Calculated properties

crystal & symmetry & case & functional & result & observed \\
\hline
monoclinic GeSi6C & Cm & - & DFT-PBEsol & crystallographic density Dx 3.015 g cm⁻³; average nearest-neighbor distance ⟨dNN⟩ 2.136 angstrom; unit-cell parameter a 12.17 angstrom; unit-cell parameter b 3.649 angstrom; lattice parameter c 6.376 angstrom; interaxial angle β in the conventional cell 100.1 deg & - \\
hematite (diiron trioxide) & - & spins alternating (10-10) planes & DFT-r2SCAN & magnetization M 0.0 μ_B/atom & Fe2O3 (α (hematite), R-3c): saturation moment per atom 0.002 μB (in a saturating field, along perpendicular to [111], weak ferromagnetic moment of canted antiferromagnet) \\
hexagonal MoSeTe & P63mc & - & DFT (LDA) & direction-averaged hole mass mh (harmonic mean) 1.052 m₀; Hill-averaged shear modulus GH 36.27 GPa; Young's modulus (Voigt–Reuss–Hill average) 87.64 GPa; elastic modulus C11 163.3 GPa; elastic modulus C12 39.92 GPa & - \\
LiBr (lithium bromide) & - & ultrathin sheet, +0.8% biaxial strain in its plane & PET-OMat-S (machine-learned potential) & energy relative to the unstrained structure 0.476 meV atom⁻¹; avg. in-plane σ2D (tension > 0) 0.234 N/m & - \\